First-principles data

- zinc oxide, vacancy–Mg complex (V_{Zn}–Mg_{Zn}), charge 0, spin 1, about C1 symmetry, nucleus: Zn with 4 O at 1.94 to 2.00 Å, 3.97 Å from the atom with the most spin: DD-PBE0 on HSE06 geometries quadrupole coupling constant of ⁶⁷Zn 16.6 MHz, integrated spin magnetization in the atom's Voronoi volume 0.006 electrons
- monoclinic IGZO (space group P2/m), F–F complex (F_{i}–F_{O}), Ga and Zn ordered in rows, charge +1, spin 1/2, on the O site with 2 Ga and 2 Zn at a mean 1.99 Å, about C1 symmetry, nucleus: Zn with 5 O at 1.96 to 2.13 Å, 2.13 Å from the atom with the most spin: r2SCAN on HSE06 geometries quadrupole coupling constant of ⁶⁷Zn -10.9 MHz, integrated spin magnetization in the atom's Voronoi volume 0.007 electrons